Calculated properties

## W on Hf's site near the interface of amorphous HfO2 on amorphous SiO2, 0.3 Å into the amorphous HfO2 from interface 2, at a site bonded to 7 O
TASK results
remark: one site in one model; the same calculation in HSE06 missed its lab check
transition level above valence band of amorphous HfO2 (0/-1): 4.16 eV

## 4H-SiC [P63mc], P on C's site next to vanadium (V, which isn't a vacancy) on Si's site, in its lowest form at each charge
HSE results
remark: not checked against measurements
change in formation energy at a hydrostatic volume change of -1.5% (charge +1, Fermi level at the valence band top): 289 meV
change in formation energy at a hydrostatic volume change of +1.5% (charge +1, Fermi level at the valence band top): -282 meV
change in formation energy at -2% biaxial strain in the (001) plane (charge +1, Fermi level at the valence band top): 1036 meV
change in formation energy at +2% biaxial strain in the (001) plane (charge +1, Fermi level at the valence band top): -815 meV
change in formation energy at -1% strain under uniaxial stress along [100] in the most favourable orientation (charge +1, Fermi level at the valence band top): 247 meV
change in formation energy at +1% strain under uniaxial stress along [100] in the most favourable orientation (charge +1, Fermi level at the valence band top): -151 meV

## clean (111) surface of iridium, surface Ir atom (bonded to 9 Ir, and to Cl and W of the adsorbate; 0.1 Å above the adsorbate-free surface's top heavy atom) beside intact adsorbed WOCl4, 0.98 nm⁻² coverage
r2SCAN on r2SCAN+rVV10 geometries results
remark: partly dissociated, with a bond stretched by over 18%; at best metastable, as a reacted form is lower
Bader charge of Ir (ground state): -0.01 e
Bader charge of Ir (with the core hole, counting its charge): -0.15 e

## CH3NH* → CH3N* + H* on Pt(111)
harmonic transition-state theory on rev-vdW-DF2 results
remark: this method missed its lab check on barriers
log10 of the forward rate constant in s⁻¹ (200 °C): 3.4
log10 of the forward rate constant in s⁻¹ (300 °C): 5.2
log10 of the forward rate constant in s⁻¹ (400 °C): 6.4
log10 of the backward rate constant in s⁻¹ (300 °C, per site at unit coverages): 1.1

## a Ga dangling bond (backed by three N) with added SH near the interface of SiO2 on the polar faces of Al0.25Ga0.75N, 0.6 Å into the Al0.25Ga0.75N from interface 1, the metal face, (0001), of Al0.25Ga0.75N against SiO2
HSE results
remark: one site in one model; the passivant also bonds to other atoms; the passivant doesn't stay bonded at the defect; the defect moves or rebonds away from this site; its depth differs with its charge; this method missed its lab check
isotropic S-33 hyperfine coupling of the atom with the most spin (charge state +1): 10.8 MHz

## A-lanthanum oxide, nitrogen–silicon complex (N_O–Si_La), q = +2, 4-fold coordinated O site, host O–La bond lengths 2.37–2.45 Å
r²SCAN results
remark: such values missed their lab check
initial-state O 1s binding-energy shift from the perfect crystal (one atom 2.1 Å from the defect's centre): 0.86 eV
initial-state O 1s binding-energy shift from the perfect crystal (one atom 2.2 Å from the defect's centre): 2.06 eV
initial-state O 1s binding-energy shift from the perfect crystal (one atom 2.5 Å from the defect's centre): 0.65 eV
initial-state O 1s binding-energy shift from the perfect crystal (one atom 2.6 Å from the defect's centre): 0.79 eV
initial-state O 1s binding-energy shift from the perfect crystal (one atom 3.2 Å from the defect's centre): -0.20 eV
initial-state O 1s binding-energy shift from the perfect crystal (one atom 3.5 Å from the defect's centre): 0.29 eV

## gaseous LaCl2(OtBu), name: (tert-butoxo)dichlorolanthanum
ωB97M-V//ωB97X-D3(BJ) results
change in the cation's energy on relaxing from the neutral's geometry: -0.81 eV
change in the anion's energy on relaxing from the neutral's geometry: -0.08 eV

## titanium nitride [Fm-3m], atomic Cu adsorbate on the (100)-oriented surface, non-reconstructed (501) slab, steps ∥ [010], 10.5 Å terraces, 8.4 Å of step per Cu atom
r2SCAN+rVV10 on rescaled PBEsol geometries results
remark: this method missed its lab check
binding energy to the step (from its best terrace site to its best step site, positive if it gathers at steps): 1.28 eV
change in the step energy per length (on moving the Cu from the terrace to the step): -152 meV/Å
log10 of the ratio of its best step site's occupancy to its best terrace site's (dilute Boltzmann estimate at 25 °C): 21.7
log10 of the ratio of its best step site's occupancy to its best terrace site's (dilute Boltzmann estimate at 200 °C): 13.7
log10 of the ratio of its best step site's occupancy to its best terrace site's (dilute Boltzmann estimate at 400 °C): 9.6

## tantalum carbide [Fm-3m], vacancy-assisted potassium migration, Ta sublattice, paired with V_Ta, rich limits at the elemental references or the onset of spontaneous vacancy formation, other compounds not considered
PBEsol on r2SCAN geometries results
remark: the same calculation in r2SCAN missed its lab check; diffusion in real samples may be far faster
activation energy of diffusion with equilibrium vacancies (Ta-rich): 8.91 eV
activation energy of diffusion with equilibrium vacancies (C-rich): 8.48 eV

## InGaZnO4 (amorphous, low density, 5.53 g/cm³), O atom (bonded to 2 In and 1 Ga; 2.68 Å from the defect) at interstitial H (charge +1; as a hydroxyl; nearest metals In at 2.7 Å, In at 2.8 Å, In at 3.0 Å, Ga at 3.2 Å and Ga at 3.3 Å)
r²SCAN results
remark: such values missed their lab check; a learned potential made the glass; includes a lasting rearrangement of the glass
quadrupole coupling C_Q of ¹⁷O: 4.86 MHz
field-gradient asymmetry η: 0.59

## amorphous multicomponent oxide with In, Ga and Zn cations in a mole ratio of 3:2:1, O atom (neighbours Ga at 1.85 Å (which has 4 O), Zn at 1.86 Å (4 O), In at 2.06 Å (5 O); 2.32 Å from the defect) at an O vacancy (charge +2; the missing O was bonded to 1 In, 2 Ga and 1 Zn; nearest metals In at 2.3 Å, Zn at 2.4 Å, Ga at 2.6 Å, Ga at 2.7 Å and Ga at 3.1 Å), 1 eV smearing, energy calibration from the experimental ZnO peak position
r2SCAN with a full core hole results
remark: such values missed their lab check; a learned potential made the glass
onset of the O K-edge absorption (where the cross-section reaches 0.25 Mb): 532.24 eV
centroid of the O K-edge absorption (over 528 to 548 eV): 538.62 eV
peak energy of the O K-edge absorption (1st of 2 peaks): 537.1 eV
peak energy of the O K-edge absorption (2nd of 2 peaks): 543.7 eV

## HfO2 [Pca21], C on O's site next to C on O's site, charge -2, at a 3-fold site of O and a 4-fold site of O, C1 symmetry, local vibrational mode: the 2nd highest of 2, an asymmetric Hf-C-Hf stretch
RPBE at r2SCAN's lattice results
remark: its lab check passed, but had no case like this; may lie within the host's longitudinal optical band
harmonic wavenumber: 810 cm-1

## cristobalite-like GeSe2 [I-42d], Cu on Ge's site
r2SCAN+rVV10 with HSE06 band edges results
remark: less sure for a partly filled d or f shell; a charge may not be stable; this method missed its lab check
transition level above valence band (+2/0): 0.25 eV
transition level below conduction band (+2/0): 2.13 eV

## amorphous In-Ga-O with In:Ga = 1:2, O atom (bonded to 1 In and 2 Ga; 3.14 Å from the defect) at an O vacancy with one H 3.4 Å away (charge +1; as H on metal; the missing O was bonded to 1 In and 3 Ga; the metals nearest to the vacant site are Ga at 1.8 Å, Ga at 2.0 Å, Ga at 2.2 Å, In at 2.7 Å and Ga at 3.3 Å)
r²SCAN results
remark: such values missed their lab check; a learned potential made the glass
quadrupole coupling C_Q of ¹⁷O: 5.44 MHz
field-gradient asymmetry η: 0.20

## In vacancy near the interface of HfO2 on In-terminated InAs(001), 0.2 Å into the InAs from interface 2, the lower cation-terminated (001) face of InAs against HfO2, at a site bonded to 2 As + 3 O, Fermi level at the VBM of InAs, against tetragonal In
HSE results
remark: one site in one model; includes a wider rearrangement of the stack; the defect moves or rebonds away from this site; a hybrid's energy for a metal is a doubtful reference; not checked against measurements
formation energy (charge -1): 2.60 eV
formation energy (charge -2): 3.28 eV

## excess Ir atom in non-crystalline Ga2O3, midgap Fermi level
DD-PBE0 on r2SCAN geometries results
remark: not checked against measurements; a learned potential made the glass
most stable charge state: 3 e